Calculations on a substitutional I impurity at the S site (I_{S}) (4-fold site) in Co9S8 in No. 139 (1 in 16) with DFT-LDA (remark: doubtful: it includes the strain energy of another functional's geometry) yield a substitution energy of 2.50 eV.
Calculations on ZnMgSSe in No. 156 with SevenNet-0 (machine-learned potential) yield an E_f of -1.03 eV per atom.
With DFT (PBEsol), we obtain for Ni2Co2AsP3 in No. 25 a ρ of 6.786 g/cm^3, an average distance from each atom to its closest neighbor of 2.286 angstrom, a unit-cell edge length a of 3.435 angstrom, a cell parameter along the b axis of 4.863 angstrom, a c lattice constant of 5.904 angstrom and an average distance d_avg from As to the 6 nearest atoms of 2.369 angstrom.
Calculations on CoNi2Si6 in P-3m1 with DFT (PBEsol) yield an electronic DOS in a window of about ±0.4 eV centered on the Fermi energy of 0.207 states/eV per atom.